Measurements on Fe2Mo3O12 (P21/c) find an ordered moment of 4.34 μB (for Fe, neutron diffraction). Fe2Mo3O12 (Pm) was studied in PBE+U, where its largest site-resolved magnetic moment equals 3.92 Bohr magnetons, its J$_{s}$ equals 0.00 T and its ferromagnetic stabilization energy relative to the lowest competing magnetic order equals -6 meV per magnetic atom.
Na2MnKrI4 (I-42m) was studied in r²SCAN, where its largest site-resolved magnetic moment equals 4.44 Bohr magnetons, its J$_{s}$ equals 0.17 T and its ferromagnetic stabilization energy relative to the lowest competing magnetic order equals 0.0 meV per magnetic atom.